Simulation summary

crystal; space group; functional; result
K4AgAuP2; C2/m; r2SCAN+rVV10 shifted to the HSE06 gap; "index of refraction for b-polarized light (589 nm) 2.55; refractive index n at 12° from [100] (λ = 589 nm) 3.21; index of refraction at 589 nm for light polarized 13° from the c-axis 4.18"
La4Co3RuSi4; P-4m2; r2SCAN; maximum sphere-projected spin moment 0.88 μ_B
K2URuO6; Fm-3m; r2SCAN; formation energy from the elements -2.3 eV atom⁻¹
Mg4Pd3Pt; R-3m; r2SCAN; density of states at the Fermi energy 0.36 per eV per atom
TiAuIn; P63/mmc; r2SCAN; density of states at the Fermi energy 0.43 per eV per atom
beta-tetrabromogermane; -; r2SCAN+rVV10; "Bader volume averaged over Ge sites 13.0 Å^3; Bader volume averaged over Br sites 38.5 Å^3"
ordered Rb0.5Na0.5TlCl2; P2/m; r2SCAN+rVV10; "conduction-band effective mass along b 0.62 m_0; me* (18° from a*) 0.66 m_0; electron effective mass at 18° from the c axis 1.7 m_0"
SrFeGaP; P4/nmm; r2SCAN; formation energy from the elements -0.6 eV atom⁻¹
FePdCu; C2/m; r2SCAN; "d ln M/d ln V 0.36; bulk modulus under hydrostatic loading 171 GPa"
La2P3N7; C2/c; r2SCAN; me* 1.60 m_0
LiNbO3-type LiUO3; -; r2SCAN+U; net magnetization 0.0 μB per atom
LaScMgSn2; I-4m2; r2SCAN; calculated bandgap 0.0 eV